hexagonal Ti2AlN [P63/mmc], chromium hopping between interstitial positions by RPBE on r2SCAN geometries (remark: not checked against measurements) → in-plane migration barrier, (001) plane 0.27 eV, upper bound on the 3D migration barrier 4.87 eV, highest saddle-point energy along the Cr diffusion path relative to bulk Cr 3.36 eV
NiSi2 [Fm-3m], Co migration by the vacancy mechanism, starting from Co on Si's site and a vacancy of Si, whose lowest pair has Co moved to Ni's site, rich limits set by the pure elements or spontaneous vacancies, ignoring other compounds by PBEsol on r2SCAN geometries (remark: the same calculation in r2SCAN missed its lab check; an upper bound; diffusion in real samples may be far faster) → activation energy of diffusion with equilibrium vacancies, Ni-rich 1.71 eV, activation energy of diffusion with equilibrium vacancies, Si-rich 2.39 eV
the reaction Ni(iPr-amd)2* → Ni(iPr-amd)* + iPr-amd* on Ni/Si-terminated NiSi(111) precovered with 0.6 iPr-amd per nm², 1.54 nm² cell, iPr-amd: N,N'-diisopropylacetamidinate by optB88-vdW//rev-vdW-DF2 (remark: the same calculation in rev-vdW-DF2 missed its lab check on clean surfaces' barriers; the surface itself rearranges; the layer rearranges into a higher form than its reference, and a lower one may exist; DFT didn't follow the whole path) → forward barrier Ea,fwd, referenced to the adsorbed reactant 1.09 eV, energy of the activated complex relative to the reactant in the gas phase -1.75 eV
oxidation of the Si-Si bond in the silicon cluster model Si(SiH3)F2-SiH3 by H2O2 in aqueous solution, microsolvated by 2 additional H2O, c(etchant) = 1 mol/L, oxidation in multiple steps by DLPNO-CCSD(T)/CBS//B3LYP-D4 plus ωB97M-V/SMD solvation (remark: this method missed its lab check; the change with temperature is unreliable) → log10 of the Eyring rate constant per bond (s⁻¹) at 80 °C and 1 M etchant -0.5
amorphous indium-gallium oxide (2:1 In:Ga), H atom (of a hydroxyl; nearest O at 0.989 and 1.67 Å; its O has In at 2.22 Å (which has 6 O), In at 2.24 Å (5 O), In at 2.41 Å (4 O)) at interstitial H (charge -1; as a hydroxyl; nearest metals Ga at 2.4 Å, In at 2.5 Å, In at 2.6 Å, In at 2.6 Å and In at 2.9 Å) by LAK on r2SCAN geometries (remark: such values missed their lab check, which had only other elements; a learned potential made the glass; it may ionize in a larger cell; metals trap two of the electrons, and in HSE06 such forms are almost never as stable as charge +1) → electric quadrupole coupling constant C_Q of the ²H nucleus 0.214 MHz, quadrupolar asymmetry parameter ηQ 0.03
oxidation of the Ge–Si bond in Ge(OH)3-SiH3 (a cluster model of SiGe) by aqueous H2O2 in the presence of HF, 3 additional explicit water molecules, 1 M preassociated etchant, stepwise oxidation by PBE0-D3(BJ)/SMD//B3LYP-D4 (remark: this method missed its lab check) → ΔGRC relative to isolated reactants (T = 25 °C) 8.4 kJ mol⁻¹, Gibbs activation energy ΔG‡ of TS1 measured from the separate reactants (2 H transfers with formation of the Si-F bond, 25 °C) 44.1 kJ mol⁻¹, Gibbs free energy of the first intermediate (bond intact) relative to the separated reactants at 25 °C 11.4 kJ mol⁻¹, free energy of INT2 (bond broken, no replacement group bound) with respect to the isolated reactants at 25 °C 17.0 kJ mol⁻¹, G(Int3) − G(separated reactants), bond broken, nothing in its place, 25 °C -12.2 kJ mol⁻¹, Gibbs energy of the fourth transition state relative to the separated reactants (Ge-O forms, O-O breaks and 2 H transfers, 25 °C) 56.1 kJ/mol
clean h-La2O3(0001) surface, Cl atom (bonded to 3 La of the surface) of reacted Si2Cl6 (split into Cl4Si2 (on La and O) and 2 × Cl (on La)), adsorption density 0.83 nm⁻² by PBEsol ΔSCF on r2SCAN+rVV10 geometries (remark: its lab check passed, but had no case like this; other products may be lower; a little less sure, as it converged slowly) → BE(Cl 2p3/2) relative to E_vac of the surface prior to adsorption (single-line experimental calibration) 202.47 eV
amorphous In-Ga-Zn oxide (In:Ga:Zn = 2:1:3), O atom (bonded to 3 In and 1 Zn; 3.17 Å from the defect) at an O vacancy holding one H (charge +1; as H on metal; the missing O was bonded to 3 In and 1 Zn; nearest metals In at 2.0 Å, Zn at 2.3 Å, In at 2.4 Å, In at 2.5 Å and Zn at 2.8 Å) by DFT (r2SCAN) (remark: such values missed their lab check; a learned potential made the glass) → NQCC C_Q for ¹⁷O 2.63 MHz, quadrupolar asymmetry parameter ηQ 0.34
V_O–N complex near the m-HfO2(001)/a-SiO2 interface, 0.7 Å from interface 1, on the monoclinic HfO2 side by hybrid DFT (HSE06) (remark: one site in one model; this method missed its lab check) → Fermi-contact term A_iso for N-14, atom of highest spin density, q = +2 32.0 MHz
polar orthorhombic (Pca21) ZrO2 with Sc on 6.25% of the cation sites and H on 3.12% of the anion sites, no applied stress, one SQS realization with cell contents Zr30Sc2O62H2 by DFT (r2SCAN) (remark: not checked against measurements) → a-axis length 5.275 Å, lattice parameter b 5.067 Å, unit-cell edge c 5.100 Å
HBr-dosed m-HfO2(-111), initially clean, at an uptake of 5.3 HBr nm⁻², A = 1.31 nm² per surface cell by r2SCAN+rVV10 (remark: a rebuilt layer, which a real surface needn't reach) → HOMO level of the slab's upper half relative to vacuum -7.18 eV, LUMO level of the upper half of the slab relative to vacuum -3.42 eV
CH3O adsorbed on Ir(111) precovered with 1.9 hfac per nm², 1.61 nm² cell, hfac: hexafluoroacetylacetonate by r2SCAN+rVV10//rev-vdW-DF2 (remark: the same calculation in rev-vdW-DF2 missed its lab check on clean surfaces) → formation energy relative to CH4(g), H2O(g) and H2(g) 1.03 eV
hexagonal BN (boron nitride) [P63mc], wurtzite-type, stretched along [10-10] with transverse and shear stresses relaxed to zero by HSE06 on r2SCAN geometries (remark: on a coarse k-mesh that may miss the band edges) → Eg at σ_max(r2SCAN) 6.39 eV
amorphous gallium-zinc oxide (5:1 Ga:Zn), Ga atom (bonded to 4 O; 2.58 Å from the defect) at interstitial H (charge +1; as a hydroxyl; nearest metals Ga at 2.3 Å, Ga at 2.4 Å, Ga at 2.6 Å, Zn at 2.6 Å and Ga at 3.1 Å) by DFT (r2SCAN) (remark: such values missed their lab check; a learned potential made the glass) → quadrupole interaction constant C_Q of the ⁷¹Ga nucleus 14.1 MHz, quadrupolar asymmetry parameter ηQ 0.48
adsorbate-free Cu (100) facet, Cl atom (in Cl5Si2; bonded to Si; Cl-Si 2.08 Å) of reacted Si2Cl6 (split into Cl5Si2 (on Cu) and Cl (on Cu)), adsorption density 0.99 nm⁻² by RPBE ΔSCF on r2SCAN+rVV10 geometries (remark: not checked against measurements; other products may be lower) → Cl 2p3/2 binding energy shift relative to Cl bonded to Si in gas-phase Si2Cl6 (work function of the adsorbate-free surface added) -2.20 eV
lattice diffusion of Br in Rh by DFT (r2SCAN) (remark: this method missed its lab check) → diffusion activation energy Q, including any defect formation 2.88 eV
cubic NiAl (nickel monoaluminide) [Pm-3m], randomly distributed substitutional Nb on Al sites, 11.8 per 100 lattice sites, i.e. 24% of the Al sublattice, ferromagnetic initialization by r2SCAN on PBEsol geometries (remark: this functional tends to overestimate metals' moments) → density of states at the Fermi level 0.54 states/(eV atom)
monoclinic BiSbTe3 [P2/m], Ru_Bi defect, ordered phase of the alloy by DD-RSH-CAM → shortest Ru–Te bond length, q = -1 2.67 Å, magnitude of the Ru displacement from its lattice site for defect charge -1 0.31 Å
bimolecular gas-phase exchange TaBr5 + GeH4 → TaHBr4 + GeH3Br by transition-state theory with Eckart tunneling on PW6B95-D3(BJ)//ωB97X-D3(BJ) (remark: not checked against measurements) → log10 k_HPL at 100 °C (k in cm³/molecule/s) -24.1, log10 k_HPL at 200 °C (k in cm³/molecule/s) -21.8, log10 k_HPL at 300 °C (k in cm³/molecule/s) -20.3, log10 k_HPL at 400 °C (k in cm³/molecule/s) -19.2
gaseous Ru(CH3)Cl(CO)2 by ωB97X-D3(BJ) → dipole moment 2.60 D
the gas-phase ion-pair formation e⁻ + P(OH)(OiPr)2 → P(OH)(OiPr)⁺ + OiPr⁻ + e⁻ by B2GP-PLYP-D3(BJ)//ωB97X-D3(BJ) (remark: not checked against measurements) → reaction threshold energy from thermochemistry at 0 K 8.69 eV
amorphous indium gallium zinc oxide with an atomic ratio of In:Ga:Zn = 4:1:1, Zn atom (with a share of the trapped electrons; neighbours O at 1.90, 2.03 and 2.15 Å; nearest metal Ga at 2.41 Å; 1.73 Å from the defect) at an O vacancy (charge 0; the missing O was bonded to 2 In, 1 Ga and 1 Zn; nearest metals Zn at 1.7 Å, Ga at 2.0 Å, In at 2.4 Å, In at 2.6 Å and Ga at 3.2 Å) by DFT (r2SCAN) (remark: a learned potential made the glass) → Δns in the atomic sphere relative to the same atom without the defect 0.06
amorphous indium gallium zinc oxide with an atomic ratio of In:Ga:Zn = 3:1:1, O atom (bonded to 2 In and 1 Ga; 3.46 Å from the defect) at interstitial H (charge +1; as a hydroxyl; nearest metals In at 2.6 Å, Ga at 2.7 Å, In at 2.7 Å, In at 2.8 Å and In at 2.8 Å) by DFT (r2SCAN) (remark: such values missed their lab check; a learned potential made the glass) → NQCC C_Q for ¹⁷O 5.16 MHz, quadrupolar asymmetry parameter ηQ 0.32
TiN(111) with NH adsorbed at 100% of the lattice positions that the next N atoms would occupy, C atom (bonded to H, O and 2 C) of intact adsorbed AlMe2(OiPr), adsorption density 1.08 nm⁻² by r2SCAN on r2SCAN+rVV10 geometries (remark: an idealized termination; the hole is probably overscreened in this small cell) → final-state partial charge on C from Bader analysis, including the charge of the core hole -0.52 e, extra electrons in the adsorbate's Bader volumes with the core hole relative to the ground state (overestimate of charge transfer) 0.34
aqueous conversion of [Hg(C2H8N2)(OH)(H2O)]⁺ (distorted seesaw, singlet, ligand bound by 2 amine N) to [Hg(C2H8N2)(OH)]⁺ (T-shaped, singlet, ligand bound by 2 amine N), balanced by liquid water; ligand, in any protonation state: ethylenediamine by ωB97M-V/SMD//B3LYP-D4 with no outer waters (remark: not checked against measurements) → standard-state Gibbs free energy change (25 °C) -4.8 kJ mol⁻¹
Ga-terminated GaAs(001) capped with Al2O3, As atom (bonded to 3 Ga at 2.37 to 2.46 Å and 1 Mg at 2.50 Å; bonded to the added Mg; 2.2 Å into the GaAs from the interface) at a Ga dangling bond (backed by two As and one O) with Mg in place of the Ga (charge 0; at the interface) in a stack by HSE06 ΔSCF (remark: atoms' shifts narrowly missed their lab check; one small model of the interface; includes a wider rearrangement of the stack; atoms move off their sites; the defect has rebonded away from its first site) → As 3d core-level shift relative to the same atom in the defect-free structure -0.29 eV
GaN (gallium(III) nitride), O_N-Mn_Ga complex, charge 0, spin 5/2, about Cs symmetry, nucleus: Ga with 4 N at 1.91 to 1.97 Å, 3.19 Å from the atom with the most spin, mean of 2 alike by hybrid DFT (HSE06) (remark: the isotropic part lacks core polarization) → principal value of A(⁶⁹Ga) closest to zero 8.28 MHz, middle principal value of A(⁶⁹Ga) by magnitude 8.99 MHz, ⁶⁹Ga A-tensor eigenvalue of largest magnitude 10.7 MHz
cubic VC (vanadium monocarbide) [Fm-3m], under uniaxial tension along [111], all other stress components relaxed by DFT (r2SCAN) → tensile modulus at low strain 511 GPa
zinc-blende SiGe [F-43m], O_i-F_i complex, an ordered alloy, charge 0, spin 1/2, about Cs symmetry, nucleus: F with 1 Si at 1.69 Å, part of the defect, 4.48 Å from the atom with the most spin by PBEsol on HSE06 geometries (remark: this charge is never the stable one; sensitive to the k-mesh; in a test radical the isotropic part was over 25% off the all-electron value) → isotropic ¹⁹F hyperfine coupling constant 8.62 MHz, ¹⁹F dipolar hyperfine coupling T (A∥ = A_iso + 2T) 12.4 MHz
Ta_2/β-Si3N4(0001) (bare surface), lowest-lying isomer found, unreacted with the support by rev-vdW-DF2 (remark: the same calculation in r2SCAN+rVV10 missed its lab check; the surface is metastable, as it has a lower form; the flat form isn't level) → formation energy per atom with respect to bulk metal 0.62 eV, binding energy per atom relative to free atoms (positive = bound) 7.64 eV
Si2H6(ads) → SiH3SiH2(ads) + H(ads) on TaSi2(10-12) (Si termination, Si precoverage 11.8 nm⁻²), lateral cell area: 1.53 nm² by rev-vdW-DF2 → r(Si···H) of the scissile bond in the transition structure 1.75 Å, absolute value of the transition-state imaginary frequency, frozen slab 445 1/cm, net adsorbate charge at the transition state from Bader analysis -0.24 e, ΔZPE‡ (forward) -0.10 eV
diamond(111) with 1 ML of H (one on each surface C atom), band of the bend of CH bonded to three C (mixed with the motion of the slab's own bonds; 10 modes per cell) at the reacting site before the step C-H* + Hf(NMe2)4 → C-Hf(NMe2)3* + HNMe2, A_cell = 0.9 nm² by r2SCAN+rVV10 → harmonic band position averaged over modes with intensities as weights 1252 1/cm, harmonic band position after H → D exchange 1041 1/cm